First-principles data

transition-state theory on r2SCAN+rVV10 gives the reaction [C4H7O]* + Ru(EtCp)(dmpd) → dmpd* + [C4H7O]Ru(EtCp)* (Ru(EtCp)(dmpd) = (2,4-dimethylpentadienyl)(ethylcyclopentadienyl)ruthenium) at a full inhibitor layer of butanal (bound by butanal → C4H7O* + ½ H2; 3.8 per nm²) on clean (0001) surface of ruthenium (1.57 nm² supercell, gas pressure 10 Pa) (remark: not checked against measurements; from a constrained structure, not a true saddle; the final products' energy is unknown; with estimated vibrations) a log10 of the site-normalised net rate (s⁻¹) at 150 °C, parallel reactions not considered of -55.3, a log10 of the site-normalised net rate (s⁻¹) at 250 °C, parallel reactions not considered of -44.9 and a log10 of the site-normalised net rate (s⁻¹) at 350 °C, parallel reactions not considered of -37.8.
transition-state theory on optB88-vdW//r2SCAN+rVV10 predicts that the reaction Mo(CO)6 → Mo(CO)5* + CO at a full inhibitor layer of aniline (bound by aniline + OH* → C6H6N* + H2O; 4.5 per nm²) on OH-terminated amorphous Al2O3 (7.2 OH nm⁻²) (1.11 nm² supercell, gas pressure 10 Pa) (remark: not checked against measurements; from a constrained structure, not a true saddle; one patch of a glass that a learned potential made; the final products' energy is unknown; the slab has a lower form; with estimated vibrations) has a log10 of the site-normalised net rate (s⁻¹) at 150 °C, parallel reactions not considered of -88.3, a log10 of the site-normalised net rate (s⁻¹) at 250 °C, parallel reactions not considered of -71.5 and a log10 of the site-normalised net rate (s⁻¹) at 350 °C, parallel reactions not considered of -60.1.